{"formula": "a parallel bilayer of BN sliding from Ab Bc to Ab Ca stacking", "case": "at -2% biaxial strain, sites lettered from the bottom, anions in capitals", "xc": "DFT (LDA)", "remark": "the same calculation in r2SCAN+rVV10 missed its lab check", "FK-model width of a shear domain boundary [nm]": 6.74}
{"formula": "a bilayer of α-In2Se3 (fourfold side up) on α-In2Se3 (fourfold side down) sliding from AbBcA BaCcB to AbBcA CbAaC stacking", "case": "under a vertical pressure of 0.5 GPa, sites lettered from the bottom, anions in capitals", "xc": "rev-vdW-DF2", "remark": "the same calculation in r2SCAN+rVV10 missed its lab check; a layer's own planes slip at some shifts, so it may keep its form only by symmetry; sensitive to the choice of valence shells", "FK-model width of a shear domain boundary [nm]": 2.87}
{"formula": "parallel-oriented MoSe2 bilayer during a lateral shift of its top layer from AbA BcB to AbA CaC stacking", "case": "at 0.5 GPa vertical pressure, sites listed from the bottom up, capitals for anions", "xc": "DFT (LDA)", "remark": "the same calculation in r2SCAN+rVV10 missed its lab check", "FK-model width of a shear domain boundary [nm]": 3.16}
{"formula": "an antiparallel bilayer of SnSe2 sliding from AbC AcB to AbC BaC stacking", "case": "under a vertical pressure of 8 GPa, sites lettered from the bottom, anions in capitals", "xc": "DFT (LDA)", "remark": "the same calculation in r2SCAN+rVV10 missed its lab check", "FK-model width of a shear domain boundary [nm]": 1.53}
{"formula": "parallel-oriented WSe2 bilayer during a lateral shift of its top layer from AbA BcB to AbA CaC stacking", "case": "with -2% biaxial strain applied, stacking notation starts at the bottom, capitals mark anions", "xc": "rev-vdW-DF2", "remark": "the same calculation in r2SCAN+rVV10 missed its lab check; sensitive to the choice of valence shells", "FK-model width of a shear domain boundary [nm]": 4.46}